Ni4AgCuSb2 in Pm by PET-OMat-S (machine-learned potential) → lowest optical phonon at the zone centre (negative if imaginary) 58.10 cm⁻¹
PtNi4Zn5 in C2/m by PET-OMat-S (machine-learned potential) → lowest optical phonon at the zone centre (negative if imaginary) 70.78 cm⁻¹
Ta5VC6 in P-3m1 by PET-MAD-S 1.6 (machine-learned potential) → lowest optical phonon at the zone centre (negative if imaginary) 68.80 cm⁻¹
MoTe$_{4}$Br, nanosheet, +2% in-plane uniaxial strain perpendicular to the shortest lattice vector by r2SCAN meta-GGA → lowest optical phonon at the zone centre (negative if imaginary) 16.58 cm⁻¹
α-LiAlO2 in R-3m, +2% biaxial strain in the (0001) plane by PBE+D3(BJ) → lowest optical phonon at the zone centre (negative if imaginary) 242.9 cm⁻¹
MgCdZnS$_{3}$ in P3m1, No. 156 by GGA-PBEsol → lowest optical phonon at the zone centre (negative if imaginary) 42.50 cm⁻¹, mean electronic relative permittivity 5.412, long-wavelength refractive index (mean over directions) 2.326
YScSi$_{2}$O$_{7}$ in C2, No. 5, +2% strain along the [100] axis, no transverse cell relaxation by GGA-PBEsol → lowest optical phonon at the zone centre (negative if imaginary) 119.3 cm⁻¹, mean electronic relative permittivity 3.465, long-wavelength refractive index (mean over directions) 1.861
As$_{3}$Ga$_{2}$AlN$_{6}$ in Cm, No. 8 by SevenNet-l3i5+D3(BJ) (machine-learned potential) → lowest optical phonon at the zone centre (negative if imaginary) 88.58 cm⁻¹
CsKTe in F$\bar{4}$3m, No. 216 by GGA-PBEsol → lowest optical phonon at the zone centre (negative if imaginary) 77.89 cm⁻¹, mean electronic relative permittivity 3.613
Pb2SnZrO6 in Fm-3m by MACE-MPA-0 (machine-learned potential) → lowest optical phonon at the zone centre (negative if imaginary) -166.4 cm⁻¹
CdZnO$_{2}$ in R3m, No. 160 by GGA-PBE → lowest optical phonon at the zone centre (negative if imaginary) 62.73 cm⁻¹
BeBr2 in Ibam, -3% uniaxial strain along [001] by PBE+D3(BJ) → lowest optical phonon at the zone centre (negative if imaginary) 48.97 cm⁻¹, mean electronic relative permittivity 3.150, long-wavelength refractive index (mean over directions) 1.775
B11 ZrAg in P4/nmm, No. 129, biaxially strained by -1.5% in the (100) plane by GGA-PBEsol → lowest optical phonon at the zone centre (negative if imaginary) 128.6 cm⁻¹
InGaNSb in P3m1 by PET-OMat-S (machine-learned potential) → lowest optical phonon at the zone centre (negative if imaginary) 17.16 cm⁻¹
Na$_{3}$Au in Fm$\bar{3}$m, No. 225 by r2SCAN meta-GGA → lowest optical phonon at the zone centre (negative if imaginary) 68.79 cm⁻¹
Rb$_{2}$PdTe$_{2}$ in Immm, No. 71, biaxially strained by +1.5% in the (001) plane by PET-OMat-S (machine-learned potential) → lowest optical phonon at the zone centre (negative if imaginary) 42.35 cm⁻¹
In4PAs2Sb in Pmm2 by GGA-PBE → lowest optical phonon at the zone centre (negative if imaginary) 40.75 cm⁻¹
SnSSe in P$\bar{3}$m1, No. 164 by PBE+D3(BJ) → lowest optical phonon at the zone centre (negative if imaginary) 28.11 cm⁻¹
half-Heusler YPtSb, +2% equibiaxial strain in (001), other strain components zero by GGA-PBEsol → lowest optical phonon at the zone centre (negative if imaginary) 115.8 cm⁻¹
KLaSn$_{2}$Te$_{6}$ in P4/mmm, No. 123 by PET-OMAD-S (machine-learned potential) → lowest optical phonon at the zone centre (negative if imaginary) -56.27 cm⁻¹
GeBiSbSe$_{4}$ in I$\bar{4}$m2, No. 119 by PET-OMat-S (machine-learned potential) → lowest optical phonon at the zone centre (negative if imaginary) -118.6 cm⁻¹
hexagonal close-packed Al, biaxially strained by -1.6% in the (0001) plane by SevenNet-l3i5 (machine-learned potential) → lowest optical phonon at the zone centre (negative if imaginary) 125.5 cm⁻¹
InGaPAs in P3m1, No. 156, at 3 GPa by GGA-PBEsol → lowest optical phonon at the zone centre (negative if imaginary) 39.26 cm⁻¹
CoVSi$_{2}$ in Pmmm, No. 47 by PET-OMat-S (machine-learned potential) → lowest optical phonon at the zone centre (negative if imaginary) 134.4 cm⁻¹
ilmenite-type LiNbO3 in R-3, at 12 GPa by GGA-PBEsol → lowest optical phonon at the zone centre (negative if imaginary) 178.8 cm⁻¹
FeOCl-type TiNBr by PBE+D3(BJ) → lowest optical phonon at the zone centre (negative if imaginary) 69.33 cm⁻¹
GaB$_{7}$N$_{4}$P$_{4}$ in Pmm2, No. 25 by PET-MAD-S 1.6+D3(BJ) (machine-learned potential) → lowest optical phonon at the zone centre (negative if imaginary) -98.00 cm⁻¹
Sn2BiTaO6 in R-3 by GGA-PBE → lowest optical phonon at the zone centre (negative if imaginary) -49.71 cm⁻¹, mean electronic relative permittivity 7.650, long-wavelength refractive index (mean over directions) 2.766
Hg$_{2}$SSe in P$\bar{4}$m2, No. 115, [001] axis strained uniaxially by -0.5% by r2SCAN meta-GGA → lowest optical phonon at the zone centre (negative if imaginary) 14.45 cm⁻¹
WMoSe$_{6}$ in P4/mmm, No. 123 by PET-MAD-S 1.6 (machine-learned potential) → lowest optical phonon at the zone centre (negative if imaginary) -61.71 cm⁻¹
TaSbO$_{5}$ in Cmcm, No. 63 by GGA-PBEsol → lowest optical phonon at the zone centre (negative if imaginary) 47.50 cm⁻¹
SnSi$_{3}$O$_{8}$ in C2, No. 5 by GGA-PBEsol → lowest optical phonon at the zone centre (negative if imaginary) 62.19 cm⁻¹, mean electronic relative permittivity 2.524